Calculated properties

At the PBE level, SrNiF₆ (strontium nickel fluoride) [R3̄m, no. 166] shows a density of 4.19 g/cm³, an energy above competing phases of -135 meV/atom and a cohesive energy of 4.09 eV/atom. At the r2SCAN+rVV10 level, AgRuO₃ (silver ruthenium oxide) [R3̄c, no. 167] shows a density of 6.82 g/cm³, an energy above competing phases of -8 meV/atom and a cohesive energy of 4.51 eV/atom. At the r2SCAN level, PbBi₂O₆ (lead bismuth oxide) [P3̄1m, no. 162] shows a density of 8.30 g/cm³, an energy above competing phases of 69 meV/atom and a cohesive energy of 3.70 eV/atom. At the PBE level, In2ZrF6 [P-3m1] shows a density of 3.24 g/cm³ and a cohesive energy of 4.83 eV/atom. According to r2SCAN, W₂Re₄C₃ (tungsten rhenium carbide) [Pbcn, no. 60] has a density of 17.60 g/cm³, an energy above competing phases of 328 meV/atom, a cohesive energy of 7.44 eV/atom and a states at Fermi level of 0.52 per eV per atom. According to r2SCAN, NaLiCoN (sodium lithium cobalt nitride) [Pmmm, no. 47] has a density of 2.48 g/cm³, an energy above competing phases of 3 meV/atom and a cohesive energy of 3.28 eV/atom. According to r2SCAN+D4, (C₄H₄N₂)(C₂I₂) [P1̄, no. 2] has a density of 2.73 g/cm³ and an energy above competing phases of 527 meV/atom. At the r2SCAN level, Sr₂NiCoN₂ (strontium nickel cobalt nitride) [P4₂/mnm, no. 136] shows a density of 5.32 g/cm³, a cohesive energy of 4.36 eV/atom and a states at Fermi level of 0.255 per eV per atom. At the r2SCAN+rVV10 level, BiAg₂TeI₃ [Pm, no. 6] shows a density of 6.36 g/cm³, an energy above competing phases of 31 meV/atom and a cohesive energy of 2.55 eV/atom. According to r2SCAN+rVV10, Cd₂GeS₄ [Fd3̄m, no. 227] has a density of 4.75 g/cm³, an energy above competing phases of 118 meV/atom and a cohesive energy of 3.23 eV/atom. According to PBE+U, CdMnV₂O₆ (cadmium manganese vanadium oxide) [Pmma, no. 51] has a density of 3.78 g/cm³. At the PBE level, VCa₂Br₃Cl₃ [P2/m, no. 10] shows a density of 2.69 g/cm³, an energy above competing phases of 27 meV/atom and a cohesive energy of 3.79 eV/atom. At the r2SCAN level, magnesium metaborate [C2/c, no. 15] shows a density of 2.69 g/cm³ and a cohesive energy of 6.30 eV/atom. According to r2SCAN, BaMnAgAs₂ (barium manganese silver arsenide) [I4̄m2, no. 119] has a density of 6.27 g/cm³, a cohesive energy of 3.51 eV/atom and a states at Fermi level of 0.258 per eV per atom. At the r2SCAN+rVV10 level, Na6OTe2 [Fm-3m] shows a density of 3.11 g/cm³, an energy above competing phases of 62 meV/atom and a cohesive energy of 2.76 eV/atom. According to r2SCAN+D4, germanium phosphide [Fm3̄m, no. 225] has a density of 5.11 g/cm³, an energy above competing phases of 149 meV/atom and a states at Fermi level of 0.26 per eV per atom. In the lab, GeP (tetragonal high-pressure phase (distorted NaCl), quenched, I4mm) shows a density of 4.9 g/cm³ (X-ray density). According to r2SCAN, the Nb-Co-Rh compound NbCo₃Rh₄ [P4/mmm, no. 123] has a density of 10.60 g/cm³, a cohesive energy of 5.47 eV/atom and a states at Fermi level of 0.685 per eV per atom. According to r2SCAN+U, Na2CrO3 [Cmc21] has a density of 2.97 g/cm³. According to r2SCAN, Mg₃Mn₂FeGe₃ (magnesium manganese iron germanide) [Pmmn, no. 59] has a density of 4.98 g/cm³, an energy above competing phases of 22 meV/atom, a cohesive energy of 3.35 eV/atom and a states at Fermi level of 0.29 per eV per atom. At the r2SCAN level, the Lu-Rh-Bi compound LuRhBi [P6̄2m, no. 189] shows a density of 12.58 g/cm³, an energy above competing phases of -25 meV/atom, a cohesive energy of 4.77 eV/atom and a states at Fermi level of 0.51 per eV per atom. According to r2SCAN, Cs₃Pb₃BiSb₂ (cesium lead bismuth antimonide) [P3m1, no. 156] has a density of 6.13 g/cm³, an energy above competing phases of 18 meV/atom and a cohesive energy of 2.42 eV/atom. According to r2SCAN, Pt2ZnP [Pmn21] has a density of 13.28 g/cm³, an energy above competing phases of 183 meV/atom, a cohesive energy of 4.51 eV/atom and a states at Fermi level of 0.24 per eV per atom. At the r2SCAN level, RbLiS (rubidium lithium sulfide) [P4/nmm, no. 129] shows a density of 2.93 g/cm³, an energy above competing phases of -29 meV/atom and a cohesive energy of 3.15 eV/atom. According to r2SCAN+rVV10, BiAuS₂ (bismuth gold sulfide) [P3₁21, no. 152] has a density of 8.00 g/cm³ and a cohesive energy of 3.38 eV/atom.